Computed values

We ran PBE on LuFe2SiC (Cmcm) and found that its magnetic moment is 0.00 μB/atom.
When MnSiSb2 (P3m1) is calculated with LDA, the magnetic moment is 0.79 μB/atom.
We ran PBEsol on CoNiCu (I4mm) ((100) plane strained biaxially by +1%) and found that its magnetic moment is 0.73 μB/atom.
When Hg2CrGe2 (Imm2) is calculated with PBE, the magnetic moment is 0.76 μB/atom.
We ran LDA on PdCrO2 (C2/m) (under uniaxial strain of +1.5% in the [010] direction) and found that its magnetic moment is 0.00 μB/atom.
We ran r2SCAN on HfTi2MoO8 (Imm2) and found that its magnetic moment is 0.17 μB/atom.
When NiCoIn (P63/mmc) is calculated with r2SCAN, the magnetic moment is 0.58 μB/atom.
We ran PBE on Hf10FeSb5 (I422) and found that its magnetic moment is 0.08 μB/atom.
When Hf2CrN3 (C2/m) (Immm order) is calculated with PBEsol, the magnetic moment is 0.36 μB/atom.
We ran PBEsol on CoPt2Ni (Pmmm) and found that its magnetic moment is 0.84 μB/atom.
When Sr2Fe2O5 (P4/mmm) (ferromagnetic) is calculated with r2SCAN, the magnetic moment is 0.87 μB/atom.
When CoFe4 (Fmmm) is calculated with r2SCAN+rVV10, the magnetic moment is 2.43 μB/atom.
We ran r2SCAN+rVV10 on 2H-VSe2 (P63/mmc) (on the lattice of TaSe2) and found that its magnetic moment is 0.33 μB/atom.
When TaRuCuCo (Pmmm) (P = 7.5 GPa) is calculated with r2SCAN, the magnetic moment is 0.22 μB/atom.
We ran LDA on RuCo3Si4 (R3) and found that its magnetic moment is 0.00 μB/atom.
We ran PBEsol on Mn3Se2 (P4mm) (+6.75% shear strain between [100] and [001]) and found that its magnetic moment is 1.17 μB/atom.